Calculated properties

KNp2S4 (space group P2/m, No. 10); r2SCAN+rVV10; magnetization M: 1.00 μ_B/atom
Rb3Ce3TiTe8 (space group R-3m, No. 166); r2SCAN+rVV10; magnetization M: 0.00 μ_B/atom
La4CoNi2 (space group C2/m, No. 12); r2SCAN; magnetization M: 0.00 μ_B/atom
LiMnPO4 (space group Cmcm); r2SCAN+U; magnetization M: 0.00 μ_B/atom
ZrTi3Sb2 (space group Pmc21, No. 26); r2SCAN; magnetization M: 0.00 μ_B/atom
CoNi3 (space group Imm2, No. 44); r2SCAN; magnetization M: 1.02 μ_B/atom; vs experiment: Co0.25Ni0.75 (alloy, fcc, Fm-3m): saturation moment per atom = 0.876 μB (298 K)
Y6In3O (space group Cmc21, No. 36); r2SCAN; magnetization M: 0.00 μ_B/atom
orthorhombic perovskite GdRhO3; r2SCAN; magnetization M: 0.00 μ_B/atom
La2GdMg3Pt2Au (space group Amm2); r2SCAN; magnetization M: 0.00 μ_B/atom
NiMn10N8 (space group C2/m, No. 12); r2SCAN; magnetization M: 0.00 μ_B/atom
LaAu2F8 (space group I422); r2SCAN; magnetization M: 0.09 μ_B/atom
NaPbMnBr5 (space group C2/c); r2SCAN+U+rVV10; magnetization M: 0.00 μ_B/atom
Co3NiP4 (space group Pm, No. 6); r2SCAN; magnetization M: 0.00 μ_B/atom
Ni3Mn2V(PO4)6 (space group R3, No. 146); r2SCAN+U; magnetization M: 0.36 μ_B/atom
Tutton salt Rb2Cu(SO4)2·6H2O; r2SCAN+U; magnetization M: 0.03 μ_B/atom
ZrTiZnIn (space group P4mm); r2SCAN; magnetization M: 0.31 μ_B/atom
Lu2MgCrO6 (space group P-1); r2SCAN+U; magnetization M: 0.00 μ_B/atom
PuZrF6 (space group Fm-3m, No. 225); r2SCAN; magnetization M: 0.75 μ_B/atom
Ra4AmO5 (space group I4, No. 79); r2SCAN; magnetization M: 0.00 μ_B/atom
Cu3MnSe4 (space group I-42m); r2SCAN; magnetization M: 0.27 μ_B/atom
Sr3FeScO6 (space group R-3c); r2SCAN+U; magnetization M: 0.00 μ_B/atom
NiRh2Ir (space group Pmmm, No. 47); r2SCAN; magnetization M: 0.00 μ_B/atom
La3InSb (space group Fmmm, No. 69); r2SCAN+rVV10; magnetization M: 0.22 μ_B/atom
MnSnSe4 (space group C2/m, No. 12); r2SCAN+rVV10; magnetization M: 0.50 μ_B/atom